{"compound": "a single Sn adatom at a close-packed step of fcc Co(100)", "method": "RPBE", "remark": "the same calculation in r2SCAN+rVV10 missed its lab check on barriers", "upper-terrace surface diffusion activation energy, hop mechanism [eV]": 0.362, "hopping activation energy along the base of the step [eV]": 0.206, "activation energy for hopping down over the step edge, starting at the upper edge [eV]": 0.621, "ES barrier for descent by hopping, E_saddle(step) − E_saddle(terrace) [eV]": 0.309, "exchange barrier for interlayer transport down the step, measured from the upper-edge site [eV]": 0.850, "excess energy of the exchange-descent transition state over the terrace-diffusion transition state [eV]": 0.538}
{"compound": "one Ni adatom at the A step of Os(0001), the step with a square microfacet", "method": "DFT (PBEsol)", "remark": "the same calculation in r2SCAN+rVV10 missed its lab check on barriers", "upper-terrace surface diffusion activation energy, hop mechanism [eV]": 0.397, "hopping activation energy along the base of the step [eV]": 0.981, "activation energy for hopping down over the step edge, starting at the upper edge [eV]": 0.567, "ES barrier for descent by hopping, E_saddle(step) − E_saddle(terrace) [eV]": 0.105}
{"compound": "one adsorbed silver atom at a step with a triangular microfacet (B type) on the (0001) surface of titanium", "method": "r²SCAN+rVV10", "remark": "this method missed its lab check on barriers; the program warned about an electronic state", "upper-terrace surface diffusion activation energy, hop mechanism [eV]": 0.068, "ES barrier for descent by hopping, E_saddle(step) − E_saddle(terrace) [eV]": 0.516, "excess energy of the exchange-descent transition state over the terrace-diffusion transition state [eV]": 0.273}
{"compound": "one Fe adatom at the A step of Ir(111), the step with a square microfacet", "method": "RPBE", "remark": "the same calculation in r2SCAN+rVV10 missed its lab check on barriers", "upper-terrace surface diffusion activation energy, hop mechanism [eV]": 0.239, "hopping activation energy along the base of the step [eV]": 0.760, "activation energy for hopping down over the step edge, starting at the upper edge [eV]": 0.376, "ES barrier for descent by hopping, E_saddle(step) − E_saddle(terrace) [eV]": 0.122, "exchange barrier for interlayer transport down the step, measured from the upper-edge site [eV]": 0.812, "excess energy of the exchange-descent transition state over the terrace-diffusion transition state [eV]": 0.559}
{"compound": "single Zn adatom at a close-packed step on vicinal Au(100)", "method": "RPBE", "remark": "the same calculation in r2SCAN+rVV10 missed its lab check on barriers", "upper-terrace surface diffusion activation energy, hop mechanism [eV]": 0.490, "hopping activation energy along the base of the step [eV]": 0.404, "activation energy for hopping down over the step edge, starting at the upper edge [eV]": 0.529, "ES barrier for descent by hopping, E_saddle(step) − E_saddle(terrace) [eV]": 0.057, "exchange barrier for interlayer transport down the step, measured from the upper-edge site [eV]": 0.352, "excess energy of the exchange-descent transition state over the terrace-diffusion transition state [eV]": -0.120}
{"compound": "a single Ti adatom at a B step (with a triangular microfacet) of Pt(111)", "method": "RPBE", "remark": "the same calculation in r2SCAN+rVV10 missed its lab check on barriers; the adatom is metastable, as it's lower once it enters or rearranges the surface", "upper-terrace surface diffusion activation energy, hop mechanism [eV]": 0.211, "ES barrier for descent by hopping, E_saddle(step) − E_saddle(terrace) [eV]": 0.658}
{"compound": "a single Pd adatom at a B step (with a triangular microfacet) of Ru(0001)", "method": "r²SCAN+rVV10", "remark": "this method missed its lab check on barriers; the program warned about an electronic state; the slab's magnetism may be an artefact", "upper-terrace surface diffusion activation energy, hop mechanism [eV]": 0.212, "activation energy for hopping down over the step edge, starting at the upper edge [eV]": 0.567, "exchange barrier for interlayer transport down the step, measured from the upper-edge site [eV]": 1.021, "excess energy of the exchange-descent transition state over the terrace-diffusion transition state [eV]": 0.855}
{"compound": "a single Ru adatom at a close-packed step of Pd(100)", "method": "r²SCAN+rVV10", "remark": "this method missed its lab check on barriers; the adatom is metastable, as it's lower once it enters or rearranges the surface; the slab's magnetism may be an artefact", "upper-terrace surface diffusion activation energy, hop mechanism [eV]": 1.150, "hopping activation energy along the base of the step [eV]": 0.693, "activation energy for hopping down over the step edge, starting at the upper edge [eV]": 1.485, "ES barrier for descent by hopping, E_saddle(step) − E_saddle(terrace) [eV]": 0.484, "exchange barrier for interlayer transport down the step, measured from the upper-edge site [eV]": 0.490, "excess energy of the exchange-descent transition state over the terrace-diffusion transition state [eV]": -0.511}
{"compound": "a single Al adatom at an A step (with a square microfacet) of Zn(0001)", "method": "DFT (PBEsol)", "remark": "the same calculation in r2SCAN+rVV10 missed its lab check on barriers; the adatom is metastable, as it's lower once it enters or rearranges the surface", "upper-terrace surface diffusion activation energy, hop mechanism [eV]": 0.025, "hopping activation energy along the base of the step [eV]": 0.178, "activation energy for hopping down over the step edge, starting at the upper edge [eV]": 0.128, "ES barrier for descent by hopping, E_saddle(step) − E_saddle(terrace) [eV]": 0.102, "exchange barrier for interlayer transport down the step, measured from the upper-edge site [eV]": 0.019, "excess energy of the exchange-descent transition state over the terrace-diffusion transition state [eV]": -0.006}
{"compound": "single Ni adatom at a close-packed step on vicinal V(110)", "method": "DFT (PBEsol)", "remark": "the same calculation in r2SCAN+rVV10 missed its lab check on barriers; the adatom is metastable, as it's lower once it enters or rearranges the surface", "upper-terrace surface diffusion activation energy, hop mechanism [eV]": 0.323, "hopping activation energy along the base of the step [eV]": 0.358, "activation energy for hopping down over the step edge, starting at the upper edge [eV]": 1.195, "ES barrier for descent by hopping, E_saddle(step) − E_saddle(terrace) [eV]": 1.001, "exchange barrier for interlayer transport down the step, measured from the upper-edge site [eV]": 0.324, "excess energy of the exchange-descent transition state over the terrace-diffusion transition state [eV]": 0.131}
{"compound": "single Bi adatom at a close-packed step on vicinal Ta(110)", "method": "RPBE", "remark": "the same calculation in r2SCAN+rVV10 missed its lab check on barriers", "upper-terrace surface diffusion activation energy, hop mechanism [eV]": 0.284, "hopping activation energy along the base of the step [eV]": 0.458, "activation energy for hopping down over the step edge, starting at the upper edge [eV]": 0.748, "ES barrier for descent by hopping, E_saddle(step) − E_saddle(terrace) [eV]": 0.516, "exchange barrier for interlayer transport down the step, measured from the upper-edge site [eV]": 0.924, "excess energy of the exchange-descent transition state over the terrace-diffusion transition state [eV]": 0.692}
{"compound": "a single Sn adatom at a close-packed step of Nb(110)", "method": "RPBE", "remark": "the same calculation in r2SCAN+rVV10 missed its lab check on barriers; the slab's magnetism may be an artefact", "upper-terrace surface diffusion activation energy, hop mechanism [eV]": 0.193, "hopping activation energy along the base of the step [eV]": 0.356, "activation energy for hopping down over the step edge, starting at the upper edge [eV]": 0.836, "ES barrier for descent by hopping, E_saddle(step) − E_saddle(terrace) [eV]": 0.597, "exchange barrier for interlayer transport down the step, measured from the upper-edge site [eV]": 0.548, "excess energy of the exchange-descent transition state over the terrace-diffusion transition state [eV]": 0.309}
{"compound": "a single Zn adatom at an A step (with a square microfacet) of Re(0001)", "method": "DFT (PBEsol)", "remark": "the same calculation in r2SCAN+rVV10 missed its lab check on barriers", "upper-terrace surface diffusion activation energy, hop mechanism [eV]": 0.112, "hopping activation energy along the base of the step [eV]": 0.512, "activation energy for hopping down over the step edge, starting at the upper edge [eV]": 0.272, "ES barrier for descent by hopping, E_saddle(step) − E_saddle(terrace) [eV]": 0.154, "exchange barrier for interlayer transport down the step, measured from the upper-edge site [eV]": 0.871, "excess energy of the exchange-descent transition state over the terrace-diffusion transition state [eV]": 0.753}
{"compound": "one Cr adatom at the A step of Ni(111), the step with a square microfacet", "method": "RPBE", "remark": "the same calculation in r2SCAN+rVV10 missed its lab check on barriers", "upper-terrace surface diffusion activation energy, hop mechanism [eV]": 0.036, "hopping activation energy along the base of the step [eV]": 0.237, "activation energy for hopping down over the step edge, starting at the upper edge [eV]": 0.509, "ES barrier for descent by hopping, E_saddle(step) − E_saddle(terrace) [eV]": 0.490, "exchange barrier for interlayer transport down the step, measured from the upper-edge site [eV]": 0.536, "excess energy of the exchange-descent transition state over the terrace-diffusion transition state [eV]": 0.517}